{"compound": "FeSbAs", "space_group": "Pmn2₁", "system": "(1 0 0) face, 6.0 Å film", "method": "PBE", "remark": "doubtful", "N(E) within ~0.2 eV of EF [states/eV per atom]": 1.062}
{"compound": "W4S3O5", "space_group": "Cm", "method": "r2SCAN+rVV10", "remark": "doubtful", "electron band mass [m_0]": 0.55}
{"compound": "ordered Hg₀.₅Zn₀.₅Te", "space_group": "R3m", "system": "(11-20) face, 11.3 Å film", "method": "HSE06", "valence band maximum below the vacuum level [eV]": 5.54}
{"compound": "MoGeSi", "space_group": "I4mm", "system": "Al_Si defect, 1 in 9", "method": "PBEsol", "cell length a [Å]": 3.244, "c lattice constant [Å]": 8.047, "mean distance between the dopant and its 10 nearest neighbours [Å]": 2.679, "relative change in volume per atom [%]": 0.555}